First-principles data

bare (0001) β-Si3N4, surface Si atom (bonded to 3 N, and to C of the adsorbate; 0.2 Å below the adsorbate-free surface's top heavy atom; one of 2 alike) beside reacted MgCp2 (split into C5H5Mg (on N and Si) and C5H5 (on Si)), coverage = 0.67/nm2 by r2SCAN+rVV10 (remark: the surface is metastable, as it has a lower form; other products may be lower) -> shortest bond length Si-N 1.69 Å, longest bond length Si-N 1.79 Å, bond length Si-C (to the adsorbate) 1.92 Å
bare Ir(111), Si atom (in C8H20N2Si; bonded to 2 N, and to 2 Ir of the surface) of reacted SiH2(NEt2)2 (split into C8H20N2Si (on Ir) and 2 × H (on Ir)), coverage 0.63 per nm² by r2SCAN+rVV10 (remark: other products may be lower) -> shortest bond length Si-N 1.72 Å, longest bond length Si-N 1.82 Å, shortest bond length Si-Ir (to the surface) 2.31 Å, longest bond length Si-Ir (to the surface) 2.33 Å, height above the adsorbate-free surface's top heavy atom 2.0 Å